Computed values

Tersoff (force field) run on ordered Ge0.3Si0.7 in R3m finished: elastic constant C44 = 47.81 GPa, Poisson's ratio (Hill average) = 0.252, Vickers hardness (empirical estimate) = 8.130 GPa, longitudinal speed of sound in a polycrystal = 7.001 km/s, transverse speed of sound in a polycrystal = 4.031 km/s, elastic Debye temperature = 484.8 K
MACE-MPA-0 (machine-learned potential) run on SrZnO2 in P4/mmm finished: elastic constant C44 = 57.38 GPa, Poisson's ratio (Hill average) = 0.271, longitudinal speed of sound in a polycrystal = 5.849 km/s, transverse speed of sound in a polycrystal = 3.280 km/s, elastic Debye temperature = 448.5 K
PET-OMat-S (machine-learned potential) run on CaHfPt10 in P6/mmm finished: elastic constant C44 = 62.66 GPa
PET-OMat-S (machine-learned potential) run on TiNb3Co8 in P-4m2 finished: elastic constant C44 = 123.6 GPa, Poisson's ratio (Hill average) = 0.270, longitudinal speed of sound in a polycrystal = 6.258 km/s, transverse speed of sound in a polycrystal = 3.514 km/s, elastic Debye temperature = 501.1 K
PET-OMat-S (machine-learned potential) run on Mg2Zn4S3Te3 in P3m1 finished: elastic constant C44 = 14.28 GPa, Poisson's ratio (Hill average) = 0.320, longitudinal speed of sound in a polycrystal = 4.212 km/s, transverse speed of sound in a polycrystal = 2.168 km/s, elastic Debye temperature = 244.4 K
MACE-MPA-0 (machine-learned potential) run on ordered NaTa0.5Nb0.5O3 in P4/mmm finished: elastic constant C44 = 72.85 GPa, Poisson's ratio (Hill average) = 0.269, longitudinal speed of sound in a polycrystal = 7.633 km/s, transverse speed of sound in a polycrystal = 4.289 km/s, elastic Debye temperature = 608.2 K
MACE-MPA-0 (machine-learned potential) run on CsGeCl3 in R3m finished: elastic constant C44 = 8.28 GPa, Poisson's ratio (Hill average) = 0.236, longitudinal speed of sound in a polycrystal = 2.435 km/s, transverse speed of sound in a polycrystal = 1.431 km/s, elastic Debye temperature = 144.4 K
PET-OMat-S (machine-learned potential) run on Y3AlIn2N6 in P31m finished: elastic constant C44 = 51.64 GPa, Poisson's ratio (Hill average) = 0.331, longitudinal speed of sound in a polycrystal = 5.845 km/s, transverse speed of sound in a polycrystal = 2.941 km/s, elastic Debye temperature = 388.5 K